Calculated properties

O dangling bond (backed by one Hf) with added H near the interface of amorphous HfO2 on monolayer MoS2, distance from interface 1 into the amorphous HfO₂: 2.0 Å / r2SCAN+rVV10 (remark: one site in one model; a lower structure may be missing; not checked against measurements) / hydrogen binding energy (positive when bound, relative to the free atom) for a charge-conserving reaction at q = 0 5.06 eV / energy released on binding a free H atom, Fermi level at the valence band maximum of monolayer MoS₂ 4.78 eV / binding energy of H relative to the free atom (positive = bound), Fermi energy at the gap centre of monolayer MoS₂ 4.77 eV / passivation energy relative to a free H atom (positive for binding), E_F at the conduction-band edge of monolayer MoS₂ 3.90 eV
Cu2O (Pn-3m), Na on Cu's site next to interstitial H, charge +1, C1 symmetry, local vibrational mode: the 3rd highest of 6, a bend or wag of H across its bond to O / r²SCAN (remark: the structure may be metastable in r2SCAN) / harmonic wavenumber ν̃ 750 cm⁻¹ / ¹⁸O-labelled mode wavenumber in the harmonic approximation (label replacing one ¹⁶O at 0.98 Å from the H of the defect) 741 cm⁻¹
tungstenite (WS₂) (P6₃/mmc, hexagonal), (N_S + V_S) complex, 2H polytype, at the measured lattice, charge -1, C1 symmetry, local vibrational mode: the 2nd highest of 4 / r²SCAN / KE(defect N)/KE(mode) 0.94 / fractional contribution to the mode kinetic energy from a W neighbour 1.99 Å away from the N of the defect 0.02 / polar angle θ of the displacement relative to c (defect N) 50 degrees
Ir(111) with no preadsorbed species, band of the symmetric C-H stretch of CH3 bonded to Al and Ir (one mode per cell) at the reacting site before the step Cl* + AlMe2* → AlMe2Cl (earlier: AlMe2Cl monomer dissociates at its bond to Cl), simulation cell of 1.0 nm² / rev-vdW-DF2 (remark: not checked against measurements) / IR intensity per cell with the field normal to the surface 4.9 km/mol
N DB with two Si back bonds near the Si₃N₄/Al₀.₂₅Ga₀.₇₅N interfaces on the polar faces, 2.4 Å into the amorphous Si3N4 from interface 2, the N face, (000-1), of Al0.25Ga0.75N against Si3N4, total charge 0, reaction: N• + H2 → N-H + H / LC-ωPBE (remark: one path at one site in one model; not checked against measurements) / reaction energy from isolated reactants to isolated products 0.16 eV
non-crystalline In–Ga–Zn oxide with [In]:[Ga]:[Zn] = 4:1:1, In atom (bonded to 5 O; 3.19 Å from the defect) at an O vacancy holding two H (charge +2; as one H on metal and a hydroxyl; the missing O was bonded to 3 In; nearest metals In at 2.1 Å, In at 2.1 Å, In at 2.2 Å, In at 3.0 Å and In at 3.5 Å) / r²SCAN (remark: not checked against measurements; a learned potential made the glass; the structure isn't a minimum in HSE06; without the cell's charged background, about 0.2 eV higher per unit of positive charge; with the core hole its sign may differ) / In 1s XPS binding energy shift (initial-state approximation) referenced to the mean of all In sites in the defect-free film 0.39 eV / In 1s BE shift (initial state only, same atom, defective minus pristine) 0.06 eV
Ga-Zn-O in the amorphous phase (Ga:Zn at. ratio 1:1), Ga atom (bonded to 4 O; 3.80 Å from the defect) at an O vacancy holding two H (charge 0; as two H on metals; the missing O was bonded to 2 Ga and 1 Zn; nearest metals Ga at 1.8 Å, Ga at 1.9 Å, Zn at 2.4 Å, Zn at 2.6 Å and Ga at 3.4 Å) / r²SCAN (remark: such values missed their lab check; a learned potential made the glass; includes a lasting rearrangement of the glass; the sign means little, as η is near 1) / ⁷¹Ga QCC (C_Q) -9.6 MHz / EFG asymmetry parameter η 0.94
reaction Ru(Me-amd)2(CO)2* → Ru(Me-amd)(CO)2* + Me-amd* on Al-terminated RuAl(100) precovered with 14.9 Al per nm², 1.61 nm² cell, Me-amd: N,N'-dimethylacetamidinate / rev-vdW-DF2 (remark: this method missed its lab check on clean surfaces' barriers; the surface itself rearranges; the layer is metastable; DFT didn't follow the whole path) / energy barrier for the surface reaction from the adsorbed initial state 0.66 eV / E_TS relative to the gas-phase reactant -1.57 eV
corundum (Al₂O₃), (Zn_Al + Hᵢ) complex, spin state with total moment 0 μB for defect charge 0 and 1 μB for defect charge -1, metastable form of the defect at charge 0 / DD-r2SCAN (remark: one charge is never the lowest (negative U); one vibration describes it poorly; from an extrapolated curve; such barriers missed their lab check, and real ones can be far lower) / classical electron capture barrier at charge 0 from the configuration coordinate diagram 0.26 eV / non-radiative electron-capture barrier by Marcus theory, starting from charge state 0 0.15 eV
metal-insulator-metal stack of monoclinic (010) HfO₂ with (001) TiN electrodes, O atom (bonded to 2 Hf at 2.00 to 2.09 Å and 1 Ti at 2.02 Å; 2.7 Å from the defect's centre; 2.0 Å into the monoclinic HfO2(010) from the electrode's outer plane) at an O vacancy (2.2 Å into the monoclinic HfO2(010) from the electrode's outer plane) in a stack / r2SCAN ΔSCF (remark: atoms' shifts narrowly missed their lab check; one small model of the interface; the stack has a lower, rebuilt form; the shift's zero is unsure by a few tenths of an eV) / O 1s core-level binding-energy shift ΔE_B from the mean peak position 3 to 5.5 Å from the metal in monoclinic HfO₂(010) with the defect absent -0.65 eV
quartz (SiO₂) (P3₂21, trigonal), (Zr_Si + V_Si) complex, N↑ − N↓ equivalent to 0 μB at q = 0 and 1 μB at q = -1 / r2SCAN + one-dimensional multiphonon theory with HSE06 coupling (remark: a lower electronic state was found; the carrier changes its orbital on the way; one vibration describes it poorly; near or past the s-wave limit, so it only shows fast capture; such values missed their lab check badly, and real capture can be far faster) / direct multiphonon hole capture cross-section at 300 K, charge state -1 6.5e-12 cm²
reaction Al(CH3CH(CH2)CH3)(hfac)* → Al(hfac)* + CH3CH(CH2)CH3* on Al/Cu-terminated η2-CuAl(001) (axes b < c < a), hfac: hexafluoroacetylacetonate / harmonic transition-state theory on r2SCAN+rVV10//rev-vdW-DF2 (remark: the same calculation in rev-vdW-DF2 missed its lab check on barriers) / log10 of the forward rate coefficient in s⁻¹ at 200 °C -7.2 / log10 of the forward rate coefficient in s⁻¹ at 300 °C -3.6 / log10 of the forward rate coefficient in s⁻¹ at 400 °C -1.2 / log10 of the backward rate constant in site⁻¹ s⁻¹ at 300 °C and unit coverages 2.8
Ca,W-codoped polar orthorhombic HfO₂ (Pca2₁) with 3.12% Ca and 3.12% W on the cation sites, no applied stress, one SQS realization with cell contents Hf₃₀CaWO₆₄ / r2SCAN+rVV10 / effective coordination of O atoms 3.3 / average bond distance of O to its bonded neighbors 2.122 Å
surface Al(C₂H₅)₃ splitting into Al(C₂H₅)₂ and C₂H₅, all adsorbed, on Al/Ni-terminated NiAl(110) precovered with 1.2 iPr-amd per nm², 1.64 nm² cell, iPr-amd: N,N'-diisopropylacetamidinate / harmonic transition-state theory on RPBE//rev-vdW-DF2 (remark: the layer rearranges into a higher form than its reference, and a lower one may exist; an earlier saddle may be higher; may be too fast, as any rise to the separated fragments isn't counted; the reactant is unbound in this method, so this means little) / log10 of the forward rate coefficient in s⁻¹ at 200 °C 2.7 / log10 of the forward rate coefficient in s⁻¹ at 300 °C 4.4 / log10 of the forward rate coefficient in s⁻¹ at 400 °C 5.6
bilayer of WSSe (S-W-Se from the bottom) on WSSe (Se-W-S from the bottom) midway between AbA BcB and AbA CaC stacking, 8 GPa out-of-plane compression, bottom-to-top site notation, anions capitalized / rev-vdW-DF2 (remark: not checked against measurements; sensitive to the choice of valence shells) / enthalpy relative to AbA BcB stacking 61.43 meV per unit cell / d_int (distance between the layers' facing atomic planes) 2.617 Å
Y,W-codoped polar orthorhombic HfO₂ (Pca2₁) with 12.5% Y and 6.25% W on the cation sites, zero stress, single Hf₂₆Y₄W₂O₆₄ SQS, homogeneous polarization switching via the tetragonal phase / r2SCAN+rVV10 (remark: not checked against measurements) / total energy change on polarization reversal with the dopant configuration frozen -0.3 meV per formula unit / spontaneous polarisation along c, taken as half the switched charge 49.7 μC/cm2